compound & space group & system & functional & remark & result \\
\hline
tetragonal NiCoY$_2$O$_6$ & P4mm & - & PBEsol & - & N(E) within ~0.2 eV of E$_F$ 0.469 states/eV per atom; electron spin polarization in an energy window around E$_F$ -42.27 %; highest spin magnetic moment among all atomic sites 0.288 μ_B \\
ε-Hf$_3$N$_2$ & - & - & LDA & - & N(E) within ~0.2 eV of E$_F$ 0.387 states/eV per atom \\
Pt2Pd4GeSi2 & Amm2 & +0.8% uniaxial strain along [001] & PBE & - & N(E) within ~0.2 eV of E$_F$ 0.211 states/eV per atom; strain energy 0.204 meV per atom; σ (uniaxial, tension positive) 0.636 GPa \\
tetragonal AlScAs$_2$ & P4/mmm & - & WC & doubtful & N(E) within ~0.2 eV of E$_F$ 0.224 states/eV per atom \\
rhombohedral ordered NiGe$_{0.25}$Si$_{0.75}$ & R3 & - & PBE & - & N(E) within ~0.2 eV of E$_F$ 0.337 states/eV per atom \\
trigonal HfWTe$_4$ & P3m1 & under 6 GPa pressure & LDA & - & N(E) within ~0.2 eV of E$_F$ 0.357 states/eV per atom \\
monoclinic CrTaP$_8$ & C2 & under biaxial strain of -2% in the (001) plane & r2SCAN & - & N(E) within ~0.2 eV of E$_F$ 0.233 states/eV per atom \\
monoclinic NbTaC & P2/m & under biaxial strain of -1% in the (001) plane & PBE & - & N(E) within ~0.2 eV of E$_F$ 0.327 states/eV per atom \\
PtPd3Ge2Si2 & Pm & at 6 GPa & r2SCAN & - & N(E) within ~0.2 eV of E$_F$ 0.223 states/eV per atom \\
orthorhombic WTiO$_5$ & Amm2 & +2.25% [100]/[010] shear strain & PBE & - & N(E) within ~0.2 eV of E$_F$ 0.088 states/eV per atom \\
tetragonal In$_4$Te & P$\bar{4}$2$_1$c & - & PBEsol & - & N(E) within ~0.2 eV of E$_F$ 0.516 states/eV per atom \\
cubic AlTa & Pm$\bar{3}$m & - & WC & - & N(E) within ~0.2 eV of E$_F$ 0.961 states/eV per atom; average electron speed at the Fermi level 4.390 10⁵ m/s; energy per atom referenced to the CuPt-type structure 150.3 meV per atom \\
trigonal ReTe$_2$ & P$\bar{3}$m1 & - & PBE & - & N(E) within ~0.2 eV of E$_F$ 0.678 states/eV per atom; average electron speed at the Fermi level 3.386 10⁵ m/s; electron spin polarization in an energy window around E$_F$ 58.07 %; highest spin magnetic moment among all atomic sites 1.201 μ_B \\
tetragonal RuHfPb$_2$O$_6$ & I4/m & under biaxial strain of +1.2% in the (110) plane & PBE & - & N(E) within ~0.2 eV of E$_F$ 0.289 states/eV per atom; electron spin polarization in an energy window around E$_F$ -96.92 %; highest spin magnetic moment among all atomic sites 1.417 μ_B \\
NbSSe & P-3m1 & - & PW91 & - & N(E) within ~0.2 eV of E$_F$ 0.912 states/eV per atom \\
hexagonal CuNiZr & P$\bar{6}$2m & uniaxially strained by +0.75% along [1$\bar{1}$00] & LDA & - & N(E) within ~0.2 eV of E$_F$ 0.735 states/eV per atom \\